Relaxed structures from a DFT study of one H atom on free-standing graphene with a trivacancy

They can include metastable forms, forms that only their symmetry keeps from distorting, and reference structures, such as a clean host or a free molecule. Many lattices were held, and may come from another functional. Learned potentials proposed many of the starting structures, and made any amorphous part.

A sheet (69 C and 1 H atoms), relaxed in r2SCAN+rVV10:
70
Lattice="14.7365 0 0 -7.3683 12.7622 0 0 0 14" pbc="T T F"
C 4.906 0.116 7.001
C 7.366 0.127 6.999
C 9.825 0.118 6.999
H -0.002 0.464 7.001
C 2.391 1.376 7.002
C 12.34 1.382 7.001
C -0.002 1.543 7.001
C 4.901 1.529 7.002
C 9.832 1.529 7
C 7.366 1.555 7.001
C -1.216 2.197 7.001
C 1.211 2.195 7.002
C 3.639 2.167 7.002
C 11.091 2.17 7.001
C 6.133 2.262 7.002
C 8.597 2.263 7.001
C -1.235 3.632 7.001
C 1.233 3.632 7.002
C 3.669 3.63 7.002
C 11.064 3.632 7.002
C 6.141 3.689 7.003
C 8.593 3.691 7.002
C -0.001 4.336 7.001
C -2.461 4.36 7.001
C 2.456 4.359 7.002
C 4.901 4.384 7.003
C 7.366 4.418 7.003
C 9.83 4.386 7.002
C -2.469 5.792 7.001
C -0.001 5.768 7.001
C 2.467 5.79 7.001
C 4.924 5.837 7.002
C 9.811 5.837 7.002
C 7.367 5.867 7.003
C -3.697 6.532 7.002
C -1.229 6.483 7.001
C 1.226 6.483 7
C 3.693 6.531 7.001
C 6.153 6.598 7.002
C 8.579 6.599 7.003
C -1.225 7.905 7
C 1.226 7.905 6.999
C -3.7 7.967 7.001
C 3.698 7.966 7
C 6.17 8.074 7.002
C 8.566 8.073 7.002
C -2.451 8.624 7
C -0.001 8.615 6.998
C 2.449 8.624 6.998
C -4.926 8.732 7.002
C 4.923 8.73 7
C 7.367 8.89 7.002
C -2.431 10.04 7
C 0 10.043 6.998
C 2.432 10.04 6.997
C -4.904 10.164 7.001
C 4.905 10.163 6.999
C 7.369 10.528 7.001
C -3.625 10.746 7.001
C 3.624 10.747 6.998
C -1.213 10.756 6.999
C 1.211 10.757 6.997
C -5.976 11.13 7.002
C 5.98 11.117 7
C -3.68 12.149 7.001
C -1.225 12.174 6.999
C 1.222 12.175 6.998
C 3.676 12.151 6.998
C -4.993 12.659 7.002
C 4.981 12.668 7
